Crystal & Symmetry & Method & Result \\
\hline
La2Zr4Ti2N9 & C2/m & r²SCAN & density ρ 6.29 g/cm³; energy relative to the most stable decomposition products 111 meV/atom; cohesive energy of the solid 6.63 eV/atom; DOS(E$_{F}$) 0.31 per eV per atom \\
MnSi$_{2}$ & Cmce & r²SCAN & heat of formation -0.2 eV/atom \\
(001)-oriented Mo$_{2}$GeB$_{2}$ surface & Pmmn & r²SCAN & specific surface energy 0.2 J/m² \\
Li2SrBiI & R-3m & HSE06+D3 & heat of formation -1.2 eV/atom \\
Lu$_{3}$ScO$_{6}$ & R-3 & HSE06 & theoretical band gap 5.9 eV \\
BaSrCuScO$_{3}$Te & P4/nmm & HSE06+D3 & theoretical E$_{g}$ (direct) 2.37 eV; theoretical energy gap including spin-orbit interaction 2.15 eV; density ρ 6.13 g/cm³; energy relative to the most stable decomposition products -4 meV/atom \\
Bi$_{2}$CdS$_{4}$ & Fd-3m & HSE06 & theoretical E$_{g}$ (direct) 2.50 eV \\
Zn3N2 & R-3m & r²SCAN & B$_{0}$ 128 GPa \\